Simulation summary

According to SCAN, Pb3SnS4 (C2/m) (C2/m order with 46% unlike pairs) (remark: doubtful: it includes the strain energy of another functional's geometry) has an energy difference ΔE with respect to the C2/m arrangement having 42% dissimilar-atom pairs of 0.262 meV atom⁻¹.